{"compound": "the gas-phase dissociative electron attachment e⁻ + SiMe2(SMe) → SiMe(SMe)⁻ + CH3", "method": "r2SCAN-D4//ωB97X-D3(BJ)", "remark": "not checked against measurements", "thermodynamic energy threshold E_thr at 0 K [eV]": 1.59}
{"compound": "amorphous Ga-Zn oxide (Ga:Zn = 1:2)", "system": "O atom (bonded to 2 Ga and 1 Zn; to 3 Ga without the defect; 2.83 Å from the defect) at an O vacancy holding one H (charge +1; as H on metal; the missing O was bonded to 2 Ga and 2 Zn; nearest metals Ga at 1.7 Å, Zn at 2.5 Å, Zn at 2.7 Å, Zn at 3.4 Å and Ga at 3.6 Å)", "method": "r²SCAN", "remark": "not checked against measurements; a learned potential made the glass; includes a lasting rearrangement of the glass; without the cell's charged background, about 0.2 eV higher per unit of positive charge; with the core hole its sign may differ", "initial-state ΔBE(O 1s) vs. the O mean in the defect-free film [eV]": 0.14, "O 1s binding energy shift in the initial-state approximation, relative to the same atom without the defect [eV]": -0.25}
{"compound": "CCCHCHCHCH ring adsorbed on Rh(111)", "method": "rev-vdW-DF2", "remark": "this method missed its lab check", "energy of formation from CH₄(g) and H₂(g) [eV]": 6.02}
{"compound": "one-atom-thick W film lattice-matched to Ru(0001)", "method": "RPBE", "remark": "the added element's arrangement is assumed", "vacuum work function [eV]": 5.14}
{"compound": "amorphous In-Ga-Zn-O (In:Ga:Zn = 4:1:1)", "system": "In atom (bonded to 4 O; to 5 O without the defect; 3.38 Å from the defect) at an O vacancy (charge +2; the missing O was bonded to 4 In; nearest metals In at 2.2 Å, In at 2.2 Å, In at 2.7 Å, In at 3.4 Å and In at 3.7 Å)", "method": "r²SCAN", "remark": "not checked against measurements; a learned potential made the glass; includes a lasting rearrangement of the glass; without the cell's charged background, about 0.2 eV higher per unit of positive charge; with the core hole its sign may differ", "initial-state ΔBE(In 1s) vs. the In mean in the defect-free film [eV]": 0.62, "In 1s binding energy shift in the initial-state approximation, relative to the same atom without the defect [eV]": 0.27}
{"compound": "an SnS-type monolayer of SnTe", "system": "at +4% strain along the zigzag axis with the other axis held, relaxed from a polar start", "method": "GGA-PBEsol", "remark": "not checked against measurements; it has no polar well", "a_armchair [Å]": 4.473, "zigzag lattice parameter azz [Å]": 4.652, "separation of the two outermost atomic planes [Å]": 3.09, "off-centre shift of the cations in the armchair direction [Å]": 0.064, "armchair component of the 2D stress (tension taken as positive) [N/m]": 0.88, "2D membrane stress in the zigzag (ZZ) direction (+ tensile, − compressive) [N/m]": 1.72}
{"compound": "polar orthorhombic (Pca21) ZrO₂ with Y on 3.12% of the cation sites and Ta on 3.12% of the cation sites", "system": "stress-free, one quasi-random Zr30YTaO64 cell", "method": "r2SCAN+rVV10", "mass per unit volume [g cm⁻³]": 6.158, "effective polar phonon frequency [1/cm]": 304}
{"compound": "CdS", "space_group": "P6₃mc", "system": "substitutional Cu solute on the Cd site at the (0001) deformation fault (I2), charge -1", "method": "r²SCAN", "Bader charge on Cu at the site closest to the fault plane [e]": 0.55, "nearest-neighbor distance of Cu on the site nearest the fault plane [Å]": 2.335, "Bader charge of Cu far from the fault [e]": 0.55, "shortest bond length of Cu in the bulk-like region away from the fault [Å]": 2.331}
{"compound": "otherwise hydrogen-covered germanium (110) surface", "system": "reaction H2S(g) → SH* + H* (dissociative adsorption) at two bonded surface atoms (bare Ge and bare Ge), 1.36 nm² cell", "method": "transition-state theory on HSE06-D3(BJ)//r2SCAN+rVV10 with a ωB97M-V cluster correction", "remark": "r2SCAN+rVV10 missed its lab check on barriers", "log10 of the gas-surface reaction rate in s⁻¹ per free site at a reactant gas pressure of 1 Torr and 300 °C": 2.2, "log10 of the gas-surface reaction rate in s⁻¹ per free site at a reactant gas pressure of 1 Torr and 400 °C": 2.2, "log10 of the gas-surface reaction rate in s⁻¹ per free site at a reactant gas pressure of 1 Torr and 500 °C": 2.2, "log₁₀ of the first-order rate constant for reaction from the adsorbed state, in s⁻¹, at 300 °C": 6.9, "log₁₀ of the first-order rate constant for reaction from the adsorbed state, in s⁻¹, at 400 °C": 7.7, "log₁₀ of the first-order rate constant for reaction from the adsorbed state, in s⁻¹, at 500 °C": 8.4}
{"compound": "ZrO₂", "space_group": "Pca2₁", "system": "K in an interstitial position", "method": "DD-RSH-CAM", "remark": "a lower state may be missing; the carriers may be the host's own; this method missed its lab check on levels", "emission linewidth at 300 K for hole capture by the 0 charge state [eV]": 0.71}
{"compound": "O-transfer step from adsorbed CH₃C(O)CHO to the Cu(111) surface, CH₃C(O)CHO* → CH₃C(CH)O* + O*", "method": "harmonic transition-state theory on RPBE//rev-vdW-DF2", "remark": "the reactant is unbound in this method, so this means little", "base-10 logarithm of the forward reaction rate constant in s⁻¹ at 200 °C": -1.1, "base-10 logarithm of the forward reaction rate constant in s⁻¹ at 300 °C": 1.4, "base-10 logarithm of the forward reaction rate constant in s⁻¹ at 400 °C": 3.2}
{"compound": "bare Co(0001)", "system": "inhibitor layer of butylphosphonic acid (bound by BuPO3H2 → PC4H10O3* + ½ H2), 1.47 nm² cell", "method": "r2SCAN+rVV10", "remark": "this method missed its lab check on layers' densities and losses", "reaction energy per added molecule from 4.1 to 4.8 per nm² [eV]": -1.75, "reaction energy per added molecule from 4.8 to 5.4 per nm² [eV]": -1.69, "reaction energy per added molecule from 5.4 to 6.1 per nm² [eV]": 1.50}